Formula	Space group	Theory	Formation energy from the elements [eV/atom]
KGdCuO₃	C2/m, monoclinic	r2SCAN+U	-2.28
Ca₃Mn₂SbO₉	P1̄, triclinic	r2SCAN+U	-2.53
SrLaCuGaO₅	Cc, monoclinic	r2SCAN+U	-2.58
Ca₃Y₄Te₈	C2/m, monoclinic	r2SCAN+rVV10	-1.75
SrLaTcN₄	P2₁/m, monoclinic	r2SCAN meta-GGA	-0.97
BaCaPt2Sn2	P-3m1	r2SCAN meta-GGA	-0.91
C5H7N3O4	P-1	r2SCAN+rVV10	-0.33
Y₃Rh₂Ag	P4/mmm, tetragonal	r2SCAN meta-GGA	-0.70
Hg-1223 (Ba₂Ca₂Cu₃HgO₈)	-	r2SCAN+U	-1.97
YZr₂Ir₂In₃	Amm2, orthorhombic	r2SCAN meta-GGA	-0.72
Cs₂ZnPdCl₆	I4/mmm, tetragonal	r2SCAN+rVV10	-1.61
CaAuZnGa₂	Imm2, orthorhombic	r2SCAN meta-GGA	-0.53
Y₃PtIn₃Si₂	P6̄2m, hexagonal	r2SCAN meta-GGA	-0.80
CaEu2UO6	P21/c	r2SCAN meta-GGA	-3.45
SrCa₂Se₃	Immm, orthorhombic	r2SCAN+rVV10	-2.34
In	I4₁/acd, tetragonal	r2SCAN meta-GGA	0.03
Mn₃CoSi₄	R3, rhombohedral	r2SCAN meta-GGA	-0.34
Ti₄AlPN₂	P6̄m2, hexagonal	r2SCAN meta-GGA	-1.41
SrCoZnGe₂	I4̄m2, tetragonal	r2SCAN meta-GGA	-0.35
CsLiCe₂S₄	Cmcm, orthorhombic	r2SCAN+rVV10	-2.12
khibinskite (K₂ZrSi₂O₇)	-	r2SCAN meta-GGA	-3.05
C2P4O4S4F4	P2/c	r2SCAN+rVV10	-1.15
W₂MoB	Cmcm, orthorhombic	r2SCAN meta-GGA	-0.15
CsRbB₂Br₈	P3̄, trigonal	r2SCAN+rVV10	-1.09
C₁₄H₁₈Cl₂N₂	C2, monoclinic	r2SCAN+rVV10	-0.19
Sr₂RhN₂	I4/mmm, tetragonal	r2SCAN meta-GGA	-0.60
Ba(NH₃)₂(BH₄)₂	Pnc2, orthorhombic	r2SCAN+rVV10	-0.44
LaRh₃Pt₂	P6/mmm, hexagonal	r2SCAN meta-GGA	-0.57
BiNiUO₆	P3̄, trigonal	r2SCAN+U	-2.04
La₂InGa₄Al₃	P4̄m2, tetragonal	r2SCAN meta-GGA	-0.48
SrTcF₆	R3̄, rhombohedral	r2SCAN meta-GGA	-3.17
LiBaLuS3	Cmcm	r2SCAN meta-GGA	-2.23